DFT results

| formula | symmetry | system | functional | remark | result | experimental value |
|---|---|---|---|---|---|---|
| HFeO2 | P1 | Co on the Fe site (site 2 of 2), 1 out of 16 | r2SCAN+rVV10 | - | lattice constant a 3.081 Å; lattice constant b 3.800 Å; lattice constant c 6.390 Å; mean distance from the doped site to its 6 nearest neighbours 2.016 Å; change in volume per atom -0.249 % | - |
| ordered Hf0.25Zr0.75S2 | - | Te on the S site (next to 3 Zr) in a sheet, 1 out of 24 | DFT (r2SCAN) | - | lattice constant a 7.380 Å; height between the outermost atoms 3.407 Å; mean distance from the doped site to its 3 nearest neighbours 2.922 Å; change in area per atom 0.653 % | - |
| Sc3Ni2In4 | P-6 | Cd on the In site (11-fold site), 1 out of 12 | DFT (r2SCAN) | - | lattice constant a 7.573 Å; lattice constant c 3.459 Å; mean distance from the doped site to its 11 nearest neighbours 3.080 Å; change in volume per atom -0.489 % | - |
| ZrPtS2Se2 | P-3m1 | Bi on the Se site, 1 out of 8 | r2SCAN+D3(BJ) | - | lattice constant a 3.692 Å; lattice constant c 11.48 Å; mean distance from the doped site to its 3 nearest neighbours 2.733 Å; change in volume per atom 1.131 % | - |
| chalcopyrite cadmium tin diphosphide | - | Bi on the P site, 1 out of 16 | hybrid DFT (HSE06) | - | lattice constant a 5.984 Å; lattice constant c 11.67 Å; mean distance from the doped site to its 4 nearest neighbours 2.817 Å; change in volume per atom 2.443 % | - |
| AgCr4MnSe8 | I-4m2 | As on the Se site (next to 3 Cr and 1 Mn), 1 out of 16 | DFT (r2SCAN) | - | lattice constant a 7.528 Å; lattice constant c 10.64 Å; mean distance from the doped site to its 4 nearest neighbours 2.537 Å; change in volume per atom -0.512 % | - |
| Ti3Cu4Al2 | P-3m1 | - | DFT (r2SCAN) | - | lattice constant a 4.262 Å; lattice constant c 7.958 Å; density 5.992 g/cm³; mean distance to the nearest neighbour 2.546 Å; shortest distance between two atoms 2.531 Å | - |
| TiO2-II | Pbcn | Sn substituting for Ti, 1 in 8 | hybrid DFT (HSE06) | - | lattice constant a 4.558 Å; lattice constant b 5.527 Å; lattice constant c 4.919 Å; mean distance from the doped site to its 6 nearest neighbours 2.046 Å; change in volume per atom 2.151 % | - |
| D019 MoCo3 | - | As on the Mo site, 1 out of 6 | DFT (r2SCAN) | - | lattice constant a 5.050 Å; lattice constant c 4.080 Å; mean distance from the doped site to its 12 nearest neighbours 2.522 Å; change in volume per atom -0.708 % | - |
| ruthenium diboride (RuB2) | - | slab model of the (100) surface, slab thickness of about 10 Å | DFT (PBEsol) | - | lattice constant a 4.024 Å; lattice constant b 4.625 Å; mean distance to the nearest neighbour 1.896 Å; height between the outermost atoms 8.428 Å | - |
| Cu3Ga3SiSe8 | P-4 | Ag on the Cu site (site 2 of 2), 1 out of 6 | DFT (r2SCAN) | - | lattice constant a 5.660 Å; lattice constant c 10.70 Å; mean distance from the doped site to its 4 nearest neighbours 2.590 Å; change in volume per atom 1.911 % | - |
| Cr2CoB2 | P4/mbm | - | DFT (r2SCAN) | - | lattice constant a 5.483 Å; lattice constant c 2.976 Å; density 6.850 g/cm³; mean distance to the nearest neighbour 2.037 Å; shortest distance between two atoms 1.795 Å | - |
| GaAl6Sb7 | R3m | - | DFT (r2SCAN) | - | lattice constant a 4.364 Å; lattice constant c 74.83 Å | - |
| Zr4VCN4 | Cm | Hf on the Zr site (site 4 of 4), 1 out of 12 | DFT (r2SCAN) | - | lattice constant a 5.553 Å; lattice constant b 3.207 Å; lattice constant c 13.04 Å; mean distance from the doped site to its 6 nearest neighbours 2.253 Å; change in volume per atom -0.267 % | - |
| Ni2CuTe6 | C2/m | - | r2SCAN+D3(BJ) | - | lattice constant a 12.28 Å; lattice constant b 3.861 Å; lattice constant c 8.601 Å; density 7.736 g/cm³; mean distance to the nearest neighbour 2.583 Å; β of the conventional cell 94.58 ° | - |
| TiFe7 | Im-3m | - | DFT (r2SCAN) | doubtful | lattice constant a 5.768 Å | - |
| Cu3Sn | Pm-3m | - | DFT (r2SCAN) | - | lattice constant a 3.830 Å; density 9.140 g/cm³; mean distance to the nearest neighbour 2.709 Å; shortest distance between two atoms 2.709 Å | Cu3Sn (phase not stated): density 8.9 g/cm³ (298 K) |
| CsCu4S3 | P4/mmm | - | DFT (r2SCAN) | - | lattice constant a 3.948 Å; lattice constant c 9.690 Å | a = 3.975, c = 9.689 Å |
| ZnTe | P6422 | Hg substituting for Zn, 3.7% Hg | hybrid DFT (HSE06) | - | lattice constant a 4.322 Å; lattice constant c 9.749 Å; mean distance from the doped site to its 4 nearest neighbours 2.833 Å; change in volume per atom 0.712 % | - |
| Sn3Pt2S10 | C2/m | - | r2SCAN+D3(BJ) | - | lattice constant a 13.30 Å; lattice constant b 3.607 Å; lattice constant c 13.66 Å; density 5.420 g/cm³; mean distance to the nearest neighbour 2.466 Å; β of the conventional cell 93.69 ° | - |
| La6AuGa | C2/m | Zn on the Au site, 1 out of 4 | DFT (r2SCAN) | - | lattice constant a 7.838 Å; lattice constant b 7.842 Å; lattice constant c 8.955 Å; mean distance from the doped site to its 8 nearest neighbours 3.261 Å; change in volume per atom -0.099 % | - |
| Ca2HfPbO6 | P21/c | N substituting for O (site 1 of 3), 1 in 24 | DFT (r2SCAN) | - | lattice constant a 5.623 Å; lattice constant b 5.836 Å; lattice constant c 9.804 Å; mean distance from the doped site to its 3 nearest neighbours 2.247 Å; change in volume per atom 0.563 % | - |
| SrSc2In3 | P4/mmm | - | DFT (r2SCAN) | - | lattice constant a 3.685 Å; lattice constant c 11.31 Å | - |
| K2TeI4 | I4/mmm | Se on the I site, 1 out of 16 | hybrid DFT (HSE06) | - | lattice constant a 8.359 Å; lattice constant c 9.180 Å; mean distance from the doped site to its nearest neighbour 2.440 Å; change in volume per atom -0.664 % | - |